At the GAM level, a sheet of Pb2HgO2Cl2 (No. 12) (2L) shows a CBM depth below vacuum of 3.1 eV.

According to HSE06, the (100) surface of Tl2ZnF4 (I4/mmm) (6.2 Å film) has a CBM depth below vacuum of 2.7 eV.

At the HSE06 level, CdGa2HfO6 (10-10) (No. 164) (film thickness 11.9 Å) shows a CBM depth below vacuum of 3.7 eV.

According to vdW-DF-cx, Ba4As2O (100) (No. 107) (film thickness 10.1 Å) has a CBM depth below vacuum of 0.4 eV.

At the r2SCAN level, BeCd2SeTe2 (010) (No. 44) (film thickness 8.5 Å) shows a CBM depth below vacuum of 3.6 eV.

According to HSE06@PBE, Al2GaPAs2 (010) (No. 44) (film thickness 5.9 Å) has a CBM depth below vacuum of 4.6 eV.

At the LDA level, a (001) film of CaPtH4 (thickness t ≈ 10 Å (ordered-cell indices), F substitution at the outermost H sites) shows a CBM depth below vacuum of 3.4 eV.

According to LDA, YH2Cl (11-20) (No. 191) (film thickness 7.6 Å) has a CBM depth below vacuum of 3.8 eV.

According to HISS, a (001) film of LiCaAs (about 8 Å thick, with Cd for the outermost Ca) has a CBM depth below vacuum of 2.6 eV.

According to HISS, a sheet of LiCrBr4 has a CBM depth below vacuum of 4.9 eV.

According to r²SCAN+rVV10, a sheet of MgSnSi2O6 (No. 146) (2L) (remark: doubtful) has a CBM depth below vacuum of 0.7 eV.

At the PBEsol level, Ge2Si3 (001) (No. 15) (d_slab = 12.4 Å, hydrogen termination) shows a CBM depth below vacuum of 3.7 eV.

At the HSE06 level, the (010) surface of Sn2BiSbSe5 (Cm) (5.8 Å film) shows a CBM depth below vacuum of 3.4 eV.

At the r²SCAN+rVV10 level, a sheet of CdAt2 (No. 166) (layer number N = 1) shows a CBM depth below vacuum of 3.7 eV.

At the r²SCAN+D3(BJ) level, a sheet of GaBNP (No. 12) (5L) shows a CBM depth below vacuum of 4.0 eV.

At the HSE06 level, BaC2 (010) (No. 15) (film thickness 9.4 Å) shows a CBM depth below vacuum of 1.6 eV.

According to PBEsol, the (010) surface of NaSnF2Br (P21/m) (8.1 Å film) has a CBM depth below vacuum of 2.3 eV.

At the r²SCAN+D3(BJ)-ATM level, a sheet of Y2OBr2 shows a CBM depth below vacuum of 4.2 eV.

At the LDA level, NaO (010) (No. 71) (film thickness 19.4 Å) shows a CBM depth below vacuum of 2.6 eV.

At the r2SCAN level, a (010) film of Tl4InI5 (around 10 angstroms thick, outermost indium swapped out for gold) shows a CBM depth below vacuum of 3.7 eV.

At the PBEsol level, Fr2AgAuCl6 (100) (No. 139) (film thickness 3.6 Å) shows a CBM depth below vacuum of 4.9 eV.

At the HSE06 level, CaMg2S3 (010) (No. 71) (film thickness 10.8 Å) shows a CBM depth below vacuum of 1.7 eV.

At the HSE06 level, Ba2TiSe4 (100) (No. 139) (film thickness 4.9 Å) shows a CBM depth below vacuum of 3.2 eV.

At the HISS level, YZnAsO (11-20) (No. 166) (film thickness 3.9 Å) shows a CBM depth below vacuum of 2.8 eV.